DFT results

LAK gives Mg3 S5 Se1 Zn3 [P3m1] (-2.25% [112̄0] uniaxial strain, lateral dimensions fixed) a harmonic average of the effective mass of holes over crystal directions of 0.523 mₑ.
PBEsol gives BaTiO₃ (BTO) [Amm2] a calculated minimum direct band gap of 2.478 eV. In experiments on BaTiO3 (P4mm), the smallest direct gap is 3.05 eV (298 K, optical absorption).
PBEsol predicts that ordered In₀.₅Al₁.₅O₃ [Cm] (ε_biax = -0.75% in the (100) plane) has a harmonic average of the effective mass of holes over crystal directions of 2.946 mₑ, an E_strain of 1.145 meV/atom and an avg. in-plane stress (+ = tension) of -2.142 GPa.
GFN1-xTB (tight binding) predicts that Al4PAs3 [R3m] has a V/N of 21.6 Å^3/atom.
r2SCAN gives wurtzite cadmium(II) oxide (remark: doubtful: so small a gap may close between the k-points) a calculated energy band gap of 0.06 eV. When CdO (phase not stated) is measured, the band gap is 0.84 eV (low-temperature data where available).
r2SCAN predicts that MgSnGe2O4 [I4mm] has a calculated energy band gap of 1.12 eV.
r2SCAN gives Cr1 Pb2 Se2 Te1 [P3m1] a magnetic moment per atom of 0.55 μ_B/atom.
PBE gives Hf5C2N3 [R-3m] a ΔHf of -1.51 eV per atom.
vdW-DF-cx gives In2Ga6Te3Se5 [P3m1] (at 2 GPa) a me* of 0.06 mₑ.
PBE+SOC gives a two-dimensional crystal of Se1 Te1 Ti1 a near-Fermi-level density of states (DOS, window half-width ≈ 0.2 eV) of 0.449 states/eV per atom.
PET-MAD-S 1.6 (machine-learned potential) gives As1 Ga1 In1 Sb1 [R3m] a GH of 27.92 GPa, a Young's modulus E in the Hill approximation of 70.94 GPa, a single-crystal elastic constant C11 of 94.06 GPa, a single-crystal elastic constant C12 of 33.68 GPa, a single-crystal elastic constant C13 of 26.39 GPa and a single-crystal elastic constant C33 of 102.4 GPa.
r2SCAN predicts that Ge1 O8 Si2 Sn1 [Immm] (uniaxial [100] strain of -2%) has a harmonic average of the effective mass of holes over crystal directions of 1.345 mₑ, an E_strain of 5.845 meV/atom and a σ (uniaxial, tension positive) of -10.04 GPa.